Compound	Space group	System	Method	Remark	Top optical phonon [cm-1]
NaTaN₂	R-3m	under an applied pressure of 7.5 GPa	PBEsol	without LO-TO splitting	689